{"compound": "CoPtO2", "space_group": "R-3m", "system": "at 300 K", "method": "r2SCAN+U", "Λ_median of heat-carrying phonons [nm]": 180, "median group velocity of heat-carrying phonons [km s⁻¹]": 3.5, "median lifetime of heat-carrying phonons [ps]": 54}
{"compound": "AgYSrSe2S", "space_group": "Cmcm, No. 63", "system": "temp. 300 K", "method": "r2SCAN", "Λ_median of heat-carrying phonons [nm]": 15, "median group velocity of heat-carrying phonons [km s⁻¹]": 2.0, "median lifetime of heat-carrying phonons [ps]": 7.7}
{"compound": "Ba4OI6", "space_group": "P6_3mc, No. 186", "system": "temp. 300 K", "method": "r2SCAN+rVV10", "Λ_median of heat-carrying phonons [nm]": 19, "median group velocity of heat-carrying phonons [km s⁻¹]": 1.3, "median lifetime of heat-carrying phonons [ps]": 12}
{"compound": "lanthanum gold oxide (LaAuO3)", "space_group": "Pbcm, No. 57", "system": "temp. 300 K", "method": "r2SCAN", "Λ_median of heat-carrying phonons [nm]": 76, "median group velocity of heat-carrying phonons [km s⁻¹]": 2.3, "median lifetime of heat-carrying phonons [ps]": 27}